Computed values

1. layered perovskite K2MgF4: optB86b-vdW density 2.84 g/cm³, energy above competing phases -1 meV/atom [measured: density 2.88 g/cm³ (pycnometry)]
2. Zn2H4C(CO3)2 (space group Cm): PBEsol volume 9.8 Å³ per atom
3. LaMoSbO6 (space group P-421m): r2SCAN density 5.29 g/cm³, energy above competing phases 56 meV/atom, cohesive energy 5.67 eV/atom
4. zinc-blende ZnS (space group F-43m): PBEsol, with the gap widened to HSE06's electronic permittivity with the gap widened to HSE06's 5.2, static permittivity with the gap widened to HSE06's 8.4